optB88-vdW//r2SCAN+rVV10 predicts that the reaction AlH3(NMe3) → AlH3* + NMe3 (AlH3(NMe3) = trihydrido(trimethylamine)aluminium) on methylated amorphous SiO₂ with 2.8 Si-CH₃/nm² and 1.4 OH/nm² (model of SiOCH) (in-plane cell area 1.45 nm²) (remark: not checked against measurements; one patch of a glass that a learned potential made; the slab may have a lower form) has a ΔE_rxn (separated reactants → adsorbed products) of -0.27 eV, an overall energy change of reaction from isolated reactants to isolated products of 0.34 eV and a desorption energy E_des of the gas-phase product of 0.61 eV.
r2SCAN+rVV10//rev-vdW-DF2 predicts that the elementary step CH₃CH₂C* → CH₃CHC* + H* on the Ni-terminated (100) surface of δ-Ni₂Si (axes b < a < c) (remark: not checked against measurements) has a reaction energy with each species adsorbed separately of 0.02 eV.
HSE06-D3(BJ)//r2SCAN+rVV10 predicts that the reaction O-H* + Ru(EtCp)2 → O-Ru(EtCp)* + EtCpH (Ru(EtCp)2 = bis(ethylcyclopentadienyl)ruthenium) at a full inhibitor layer of acetic acid (bound by AcOH + OH* → C2H3O2* + H2O; 4.1 per nm²), less one molecule per cell, on amorphous TiO₂ with 4.1 OH/nm² (in-plane cell area 1.46 nm²) (remark: not checked against measurements; one patch of a glass that a learned potential made; the separated products may be too high) has an overall energy change of reaction from isolated reactants to isolated products of 1.75 eV.
RPBE//rev-vdW-DF2 predicts that MoO₂I* dissociation to MoO₂* + I* at the (321) surface of molybdenum (remark: this method puts whole depositions too far uphill) has a reaction energy with each species adsorbed separately of -1.11 eV.
r2SCAN+rVV10//rev-vdW-DF2 gives the reaction H2* → 2 H* on Si-terminated TiSi(210) (axes b < c < a) (remark: not checked against measurements) a reaction energy with each species adsorbed separately of -0.14 eV.
rev-vdW-DF2//r2SCAN+rVV10 predicts that the etch step *RuO2 + *F → RuO2F(g) (the Ru is an adatom, and takes F from the terrace) on Ru(0001) with 4.0 F per nm² on its terrace (1.01 nm² cell) (remark: not checked against measurements; the open-shell product is less sure) has a reaction energy to the separated products of 4.25 eV and a product desorption energy from the most stable adsorption geometry found of 4.55 eV.
r2SCAN+rVV10//rev-vdW-DF2 gives CH₃CH(CH₂)CH₃ ligand loss from Al(CH₃CH(CH₂)CH₃)Br₂* to give AlBr₂* and CH₃CH(CH₂)CH₃* on aluminum-terminated γ-TiAl(110) (remark: this method puts whole depositions too far uphill; the slab's lower magnetic state isn't used) a reaction energy with each species adsorbed separately of 0.31 eV.
rev-vdW-DF2//r2SCAN+rVV10 predicts that the reaction HBpin → B(pin)* + H* (HBpin = pinacolborane) on clean TiN(100) surface (in-plane cell area 1.16 nm²) (remark: not checked against measurements) has a ΔE_rxn (separated reactants → adsorbed products) of -0.55 eV.
RPBE//rev-vdW-DF2 gives the reaction CH2OH* → CH2* + OH* on Cu(111) (remark: not checked against measurements) a reaction energy with each species adsorbed separately of 0.07 eV.
RPBE//rev-vdW-DF2 predicts that the reaction Zn(C2H5)Cl* → Zn(C2H5)* + Cl* on Ir(111) (remark: this method puts whole depositions too far uphill; a bond is so stretched that an adsorbate may be little more than its pieces) has a reaction energy with each species adsorbed separately of -0.14 eV.
optB88-vdW//rev-vdW-DF2 gives the reaction Si2Cl6* → SiCl2SiCl3* + Cl* on Si-terminated C54-TiSi2(111) (remark: not checked against measurements) a reaction energy with each species adsorbed separately of -0.84 eV.
PBE0-D3(BJ) on r2SCAN+rVV10 geometries gives the reaction P-O + H2O → P-OH + H-O of one molecule with one P-O bond in BPSG oxide with atomic ratios B/Si = 3/14 and P/Si = 2/14 (simulation cell Si₂₈B₆P₄O₇₅) (minimum over the sampled bonds of this type) (remark: the same calculation in r2SCAN+rVV10 missed its lab check on reaction energies; the glass is a bond-switching model) a product-state energy with the free molecule plus empty glass as the zero of energy (negative = more stable) of -0.71 eV.
RPBE//rev-vdW-DF2 predicts that the elementary step CCHCHCCHC* → CCHCHC* + CHC* on Rh(111) at an I precoverage of 3.0 nm⁻² (slab cell with a surface area of 1.01 nm²) (remark: not checked against measurements) has a reaction energy with each species adsorbed separately of 0.26 eV.
r2SCAN+rVV10 gives the reaction O-H* + MoOF4 → O-MoOF3* + HF on amorphous Ta2O5 with 4.7 OH per nm² (1.27 nm² cell) (remark: not checked against measurements; one patch of a glass that a learned potential made; the slab has a lower form) a ΔE_rxn (separated reactants → adsorbed products) of -1.88 eV, an overall energy change of reaction from isolated reactants to isolated products of -1.13 eV and a desorption energy E_des of the gas-phase product of 0.75 eV.
optB88-vdW//rev-vdW-DF2 predicts that the reaction SiH3* → SiH2* + H* on Ru/Si-terminated CsCl-type RuSi(110) (remark: not checked against measurements) has a reaction energy with each species adsorbed separately of 0.30 eV.
optB88-vdW//rev-vdW-DF2 gives the reaction Ni(acac)* → Ni* + acac* on Al/Ni-terminated NiAl(110) (acac: acetylacetonate) (remark: this method puts whole depositions too far uphill) a reaction energy with each species adsorbed separately of 0.20 eV.
RPBE//rev-vdW-DF2 gives the bond-breaking step that turns adsorbed SiClF₂ into adsorbed SiClF plus fluorine adatom on Co/Si-terminated CoSi(100) (remark: not checked against measurements) a reaction energy with each species adsorbed separately of 0.65 eV.
optB88-vdW//rev-vdW-DF2 predicts that CH₃C(CH₂)OH* dissociation to CH₂C(CH₂)OH* + H* at the (111) surface of nickel (remark: not checked against measurements) has a reaction energy with each species adsorbed separately of -0.08 eV.
r2SCAN+rVV10 gives the reaction Mo(C6H6)2 → C12H11Mo* + H* (by C-H scission) on amorphous WO₃, OH coverage 4.1 nm⁻² (native WOx model) (in-plane cell area 1.46 nm²) (remark: not checked against measurements; a structure isn't fully relaxed; one patch of a glass that a learned potential made; the path was followed in a higher electronic state) a ΔE_rxn (separated reactants → adsorbed products) of -0.35 eV.
r2SCAN+rVV10//rev-vdW-DF2 predicts that WOI* dissociation to WI* + O* at the (110) surface of tungsten (remark: this method puts whole depositions too far uphill; a pose with a barely broken bond is lower) has a reaction energy with each species adsorbed separately of 0.13 eV.
rev-vdW-DF2 gives the reaction Al(iPr-amd)I2* → AlI2* + iPr-amd* on Al-terminated θ-CuAl2(001) (iPr-amd: N,N'-diisopropylacetamidinate) (remark: this method puts whole depositions too far uphill) a reaction energy with each species adsorbed separately of -0.38 eV.
RPBE//r2SCAN+rVV10 predicts that the etch step (*N)3SiF + HF(g) + H2O(g) → (*N)2SiF2 + *NH + H2O(g) (HF breaking the Si-N back bond, with H2O as the proton's relay) on amorphous Si3N4 with 4.3 NH2 and 4.3 NH per nm² (Si site, starting bonds (Å): F 1.59, N 1.73, N 1.76, N 1.78, cell 1.16 nm²) (remark: not checked against measurements; its edge-sharing tetrahedra may be unusually reactive; one patch of a glass that a learned potential made; one site of one small amorphous model; the surface is metastable, as it has a lower form) has a ΔEr from isolated reactants to desorbed products of 0.29 eV.
RPBE//rev-vdW-DF2 predicts that the SiI₂CH₂CHCH₂* fragmentation step giving CH₂CHCH₂* + SiI₂* on a NiSi(111) slab with an Ni/Si mixed termination (remark: not checked against measurements; the surface itself rearranges; a bond is so stretched that an adsorbate may be little more than its pieces) has a reaction energy with each species adsorbed separately of -0.46 eV.
r2SCAN+rVV10//rev-vdW-DF2 gives H atom transfer from adsorbed CH₃CCH to the Al-terminated RuAl(100) surface, leaving CH₂CCH* (remark: not checked against measurements; the program warned about an electronic state) a reaction energy with each species adsorbed separately of 0.04 eV.